Calculated properties

NbAu2 (P6/mmm), Hf substituting for Nb, 1 in 9 / r²SCAN / a-axis length: 4.667 Å / c-axis lattice parameter: 2.753 Å / mean dopant-site bond length (CN = 14): 3.005 Å / lattice volume change on a per-atom basis: 0.600 %
Ca4PdIn (C2/c) / rev-vdW-DF2 (remark: doubtful: it includes the strain energy of another functional's geometry) / ΔH_f: -0.44 eV atom⁻¹
PbTe3 (P4/nmm) / r²SCAN+rVV10 (remark: doubtful: it includes the strain energy of another functional's geometry) / ΔH_f: -0.16 eV atom⁻¹
FeCoNi6 (Cmcm) / EAM (force field) / average volume per atom: 11.0 Å^3/atom
CdZn4S2Te3 (Cm), neutral vacant Zn site (site 1 of 4), 30-atom simulation cell / r²SCAN / calculated max. energy gap near E_F: 1.305 eV / calculated gap between the highest occupied and lowest unoccupied levels: 0.000 eV
TiMnSb (P4/nmm) / HSE / average DOS within approximately ±0.2 eV of the Fermi level: 0.248 states/eV per atom
Nb4ZnSnC2 (P-6m2), Cd substitutional on Zn, substitution level 1/4 / HSE / average DOS within approximately ±0.4 eV of the Fermi level: 0.377 states/eV per atom
VFe2Ni3 (P4/mmm) / optPBE-vdW / average DOS within approximately ±0.4 eV of the Fermi level: 0.897 states/eV per atom / degree of spin polarisation around E_F: -12.66 % / maximum site-projected spin moment: 2.455 μB
D022 TaAl3 (I4/mmm), Au substituting for Al (site 1 of 2), 1 in 27 / HSEsol / average DOS within approximately ±0.4 eV of the Fermi level: 0.192 states/eV per atom
Ti4Pd5Zn (P4/mmm), Au substitutional on Pd (site 3 of 3), substitution level 1/20 / optPBE-vdW / average DOS within approximately ±0.4 eV of the Fermi level: 1.036 states/eV per atom
MgYAu2 (P4/mmm) / GGA-PBEsol / average volume per atom: 19.9 Å^3/atom
Hf3SiC (Cmcm) / GGA-PBEsol / average DOS within approximately ±0.2 eV of the Fermi level: 0.520 states/eV per atom
MnIr3Al2 (P4/mmm), Pb substitutional on Al, substitution level 1/8 / MACE-MPA-0 (machine-learned potential) / ΔE_sub: 4.41 eV
Sn4Si4CGe7 (Pm), neutral vacant Ge site (site 2 of 7), 32-atom simulation cell / r²SCAN / average DOS within approximately ±0.4 eV of the Fermi level: 0.203 states/eV per atom
CaMnCl4 (P2/m), two-dimensional (2D) nanosheet, 1L nanosheet / LDA / electron affinity χ: 4.62 eV
Bi2In2Sb2Te9, two-dimensional (2D) nanosheet / GGA-PBEsol / E_vac − E_VBM: 5.14 eV
Ti4TaFe5 (P4/mmm) / SevenNet-0 (machine-learned potential) / average volume per atom: 13.2 Å^3/atom
YSc3In2N6 (P3m1), neutral F interstitial, 48-atom cell / HSE / calculated max. energy gap near E_F: 0.638 eV / calculated gap between the highest occupied and lowest unoccupied levels: 0.000 eV
A15 Mo3Si (Pm-3n), Mn substitutional on Si, substitution level 1/8 / GGA-PBEsol / a-axis length: 4.865 Å / mean dopant-site bond length (CN = 12): 2.723 Å / lattice volume change on a per-atom basis: 0.214 %
VMo4(0 0 1) (C2/m), 8.0 Å slab / HSE (remark: doubtful: it includes the strain energy of another functional's geometry) / γ_surf: 3.52 J m-2
Ba12AlZn2 (I4/m) / HSE12s / average DOS within approximately ±0.4 eV of the Fermi level: 1.072 states/eV per atom / excess enthalpy over a mechanical mixture of I4/m Ba4Al and I4/m Ba4Zn: -3.218 meV per atom
Mg15Y (P-6m2), Pb substitutional on Mg (site 1 of 5), substitution level 1/45 / GGA-PBEsol / ΔE_sub: -0.21 eV
PrRu2P2 (I4/mmm), (100) surface, 6.0 Å film / GGA-PBEsol / work function: 3.99 eV
alpha-SnO (P4/nmm), Tl substituting for Sn, 5% Tl / rVV10 / average DOS within approximately ±0.4 eV of the Fermi level: 0.094 states/eV per atom